## Hf2RuPdSb2 in I-42d
r2SCAN meta-GGA results
phonon free energy at 50 K: 27 meV/atom
phonon free energy at 100 K: 23 meV/atom
phonon free energy at 200 K: 3 meV/atom
phonon free energy at 298 K: -28 meV/atom
phonon free energy at 600 K: -168 meV/atom
phonon free energy at 1000 K: -413 meV/atom

## Ca2Ag3TaO6 in C2/m
r2SCAN meta-GGA results
phonon free energy at 50 K: 54 meV/atom
phonon free energy at 100 K: 51 meV/atom
phonon free energy at 200 K: 36 meV/atom
phonon free energy at 298 K: 14 meV/atom
phonon free energy at 600 K: -94 meV/atom
phonon free energy at 1000 K: -294 meV/atom

## Zn4P6N12S in I-43m
r2SCAN meta-GGA results
phonon free energy at 50 K: 102 meV/atom
phonon free energy at 100 K: 101 meV/atom
phonon free energy at 200 K: 96 meV/atom
phonon free energy at 298 K: 85 meV/atom
phonon free energy at 600 K: 23 meV/atom
phonon free energy at 1000 K: -110 meV/atom

## CuAu2F8 in P2_1/c
r2SCAN meta-GGA results
phonon free energy at 50 K: 51 meV/atom
phonon free energy at 100 K: 47 meV/atom
phonon free energy at 200 K: 32 meV/atom
phonon free energy at 298 K: 9 meV/atom
phonon free energy at 600 K: -103 meV/atom
phonon free energy at 1000 K: -308 meV/atom

## gallium oxychloride in Pmmn
r2SCAN+rVV10 results
phonon free energy at 50 K: 55 meV/atom
phonon free energy at 100 K: 53 meV/atom
phonon free energy at 200 K: 41 meV/atom
phonon free energy at 298 K: 21 meV/atom
phonon free energy at 600 K: -78 meV/atom
phonon free energy at 1000 K: -267 meV/atom

## lithium vanadyl silicate in P4/nmm
r2SCAN+U results
phonon free energy at 50 K: 84 meV/atom
phonon free energy at 100 K: 83 meV/atom
phonon free energy at 200 K: 76 meV/atom
phonon free energy at 298 K: 64 meV/atom
phonon free energy at 600 K: -8 meV/atom
phonon free energy at 1000 K: -156 meV/atom

## potassium hexafluoroiridate(IV) in P-3m1
r2SCAN meta-GGA results
phonon free energy at 50 K: 42 meV/atom
phonon free energy at 100 K: 38 meV/atom
phonon free energy at 200 K: 21 meV/atom
phonon free energy at 298 K: -6 meV/atom
phonon free energy at 600 K: -130 meV/atom
phonon free energy at 1000 K: -352 meV/atom

## BaCaFeF7 in P2/c
r2SCAN+U results
phonon free energy at 50 K: 46 meV/atom
phonon free energy at 100 K: 44 meV/atom
phonon free energy at 200 K: 30 meV/atom
phonon free energy at 298 K: 7 meV/atom
phonon free energy at 600 K: -104 meV/atom
phonon free energy at 1000 K: -309 meV/atom

## MnV2TeO7 in P-1
r2SCAN+U results
phonon free energy at 50 K: 70 meV/atom
phonon free energy at 100 K: 68 meV/atom
phonon free energy at 200 K: 60 meV/atom
phonon free energy at 298 K: 44 meV/atom
phonon free energy at 600 K: -41 meV/atom
phonon free energy at 1000 K: -207 meV/atom

## Ca3FeRhO6 in R-3c
r2SCAN+U results
phonon free energy at 50 K: 60 meV/atom
phonon free energy at 100 K: 59 meV/atom
phonon free energy at 200 K: 50 meV/atom
phonon free energy at 298 K: 33 meV/atom
phonon free energy at 600 K: -56 meV/atom
phonon free energy at 1000 K: -230 meV/atom

## Lu3CuO6 in P-1
r2SCAN meta-GGA results
phonon free energy at 50 K: 61 meV/atom
phonon free energy at 100 K: 59 meV/atom
phonon free energy at 200 K: 49 meV/atom
phonon free energy at 298 K: 30 meV/atom
phonon free energy at 600 K: -63 meV/atom
phonon free energy at 1000 K: -242 meV/atom

## Gd2HfO5 in Pnma
r2SCAN meta-GGA results
phonon free energy at 50 K: 58 meV/atom
phonon free energy at 100 K: 56 meV/atom
phonon free energy at 200 K: 45 meV/atom
phonon free energy at 298 K: 26 meV/atom
phonon free energy at 600 K: -71 meV/atom
phonon free energy at 1000 K: -256 meV/atom

## hP12-tungsten diboride in P6_3/mmc
r2SCAN meta-GGA results
phonon free energy at 50 K: 89 meV/atom
phonon free energy at 100 K: 88 meV/atom
phonon free energy at 200 K: 82 meV/atom
phonon free energy at 298 K: 70 meV/atom
phonon free energy at 600 K: 2 meV/atom
phonon free energy at 1000 K: -140 meV/atom

## cesium hexafluoroniobate in R-3
r2SCAN meta-GGA results
phonon free energy at 50 K: 46 meV/atom
phonon free energy at 100 K: 40 meV/atom
phonon free energy at 200 K: 19 meV/atom
phonon free energy at 298 K: -11 meV/atom
phonon free energy at 600 K: -142 meV/atom
phonon free energy at 1000 K: -374 meV/atom

## ordered In0.5Al0.5CrO3 in R3
r2SCAN+U results
phonon free energy at 50 K: 77 meV/atom
phonon free energy at 100 K: 76 meV/atom
phonon free energy at 200 K: 71 meV/atom
phonon free energy at 298 K: 59 meV/atom
phonon free energy at 600 K: -10 meV/atom
phonon free energy at 1000 K: -157 meV/atom

## SrVO(PO4) in C2/c
r2SCAN+U results
phonon free energy at 50 K: 81 meV/atom
phonon free energy at 100 K: 80 meV/atom
phonon free energy at 200 K: 71 meV/atom
phonon free energy at 298 K: 56 meV/atom
phonon free energy at 600 K: -22 meV/atom
phonon free energy at 1000 K: -180 meV/atom

## CuMnGaSe3 in Cm
r2SCAN meta-GGA results
phonon free energy at 50 K: 27 meV/atom
phonon free energy at 100 K: 22 meV/atom
phonon free energy at 200 K: 0.0 meV/atom
phonon free energy at 298 K: -33 meV/atom
phonon free energy at 600 K: -179 meV/atom
phonon free energy at 1000 K: -431 meV/atom

## MgGaMoO4 in Imma
r2SCAN+U results
phonon free energy at 50 K: 72 meV/atom
phonon free energy at 100 K: 71 meV/atom
phonon free energy at 200 K: 65 meV/atom
phonon free energy at 298 K: 52 meV/atom
phonon free energy at 600 K: -24 meV/atom
phonon free energy at 1000 K: -179 meV/atom

## CaZnSi2N4 in I-4
r2SCAN meta-GGA results
phonon free energy at 50 K: 89 meV/atom
phonon free energy at 100 K: 88 meV/atom
phonon free energy at 200 K: 82 meV/atom
phonon free energy at 298 K: 70 meV/atom
phonon free energy at 600 K: 1 meV/atom
phonon free energy at 1000 K: -142 meV/atom

## CaPt3P in P4/nmm
r2SCAN meta-GGA results
phonon free energy at 50 K: 28 meV/atom
phonon free energy at 100 K: 23 meV/atom
phonon free energy at 200 K: -1 meV/atom
phonon free energy at 298 K: -36 meV/atom
phonon free energy at 600 K: -184 meV/atom
phonon free energy at 1000 K: -441 meV/atom

## Ca5Ge3 in I4/mcm
r2SCAN meta-GGA results
phonon free energy at 50 K: 26 meV/atom
phonon free energy at 100 K: 22 meV/atom
phonon free energy at 200 K: 1 meV/atom
phonon free energy at 298 K: -31 meV/atom
phonon free energy at 600 K: -174 meV/atom
phonon free energy at 1000 K: -422 meV/atom

## ZnV3O8 in Iba2
r2SCAN+U results
phonon free energy at 50 K: 75 meV/atom
phonon free energy at 100 K: 74 meV/atom
phonon free energy at 200 K: 65 meV/atom
phonon free energy at 298 K: 50 meV/atom
phonon free energy at 600 K: -32 meV/atom
phonon free energy at 1000 K: -194 meV/atom

## GdZnAsO in P4/nmm
r2SCAN meta-GGA results
phonon free energy at 50 K: 37 meV/atom
phonon free energy at 100 K: 34 meV/atom
phonon free energy at 200 K: 15 meV/atom
phonon free energy at 298 K: -13 meV/atom
phonon free energy at 600 K: -141 meV/atom
phonon free energy at 1000 K: -369 meV/atom

## K2O2 in Cmce
r2SCAN meta-GGA results
phonon free energy at 50 K: 43 meV/atom
phonon free energy at 100 K: 40 meV/atom
phonon free energy at 200 K: 25 meV/atom
phonon free energy at 298 K: -1 meV/atom
phonon free energy at 600 K: -120 meV/atom
phonon free energy at 1000 K: -335 meV/atom